Calculated properties

2H-NbS₂
functional: DFT-r2SCAN
density: 4.24 g/cm³
cohesive energy: 5.33 eV/atom
observed: density 4.41 g/cm³ (hexagonal); NbS2 (phase not stated): cohesive energy 5.68 eV per atom

hexagonal CaZn₂ (space group No. 194)
functional: DFT-r2SCAN
shear modulus: 34 GPa
Young's modulus: 84 GPa

AcIr2 (space group Fd-3m)
functional: DFT-r2SCAN
energy of formation: -0.62 eV/atom

monoclinic Cu₂HgGeTe₂Se₂ (space group No. 5), (111̄)-oriented surface
functional: r2SCAN+rVV10
surface energy: 0.51 J/m2

LaHgGa (space group P63mc)
functional: DFT-r2SCAN
energy of formation: -0.68 eV/atom

tetragonal Ti₂ReB₂ (space group No. 127), (201)-oriented surface
functional: DFT-r2SCAN
surface energy: 3.38 J/m2

orthorhombic CrNiP (space group No. 62), (101)-oriented surface
functional: DFT-r2SCAN
surface energy: 1.68 J/m2

triclinic YMo₁₆O₄₄ (space group No. 1)
functional: r2SCAN+U
density: 4.06 g/cm³
energy above competing phases: 3 meV/atom